Simulation summary

Calculations on LiIn in Fd-3m with optB86b-vdW yield a lattice parameter a of 6.836 angstrom. Experimentally, LiIn (Fd-3m) has a = 6.8 Å (B32).
With vdW-DF2, we obtain for MnB4 in P21/c a spin moment per Mn atom of 0.00 μB.
With revPBE+D3, we obtain for lanthanum hexaboride in Pm-3m an incompressibility of 181 GPa. In the lab, LaB6 (Pm-3m) shows a bulk modulus of 173 GPa (CaB6 type).
With HSE06+D3, we obtain for TaCl5 in C2/m a lattice parameter a of 18.230 angstrom, a cell parameter along the b axis of 17.749 angstrom, a lattice constant c of 5.808 angstrom and a unit-cell angle β of 90.58 degrees.